First-principles data

At the PBE level, MgAg<sub>4</sub>Sb<sub>2</sub> [R-3m] shows a density of states within about 0.2 eV of the Fermi level of 0.215 states/eV per atom.
According to PBEsol, hcp Co [P63/mmc] has a density of states within about 0.2 eV of the Fermi level of 0.829 states/eV per atom, a spin polarisation near the Fermi level of -63.70 %, a shear modulus (Hill average) of 123.0 GPa, a Young's modulus (Hill average) of 315.7 GPa, an elastic constant C11 of 416.7 GPa and an elastic constant C12 of 187.9 GPa. When Co (P63/mmc) is measured, the shear modulus is 79.92 GPa (hcp (A3)), the Young's modulus is 210 GPa (in tension), the C11 is 306.28 GPa (α (hcp), single crystal, 298 K, adiabatic) and the C12 is 165 GPa (hcp).
According to PW91, Zn<sub>3</sub>P<sub>2</sub> (trizinc diphosphide) [Pn-3m] (remark: doubtful) has a density of states within about 0.2 eV of the Fermi level of 0.125 states/eV per atom.
According to LDA, B2 W<sub>0.5</sub>Mo<sub>0.5</sub> (uniaxial [111] strain of -4.5%, laterally clamped) has a density of states within about 0.2 eV of the Fermi level of 0.509 states/eV per atom, an energy relative to the unstrained cell of 53.07 meV/atom and a uniaxial stress, positive in tension of -26.17 GPa.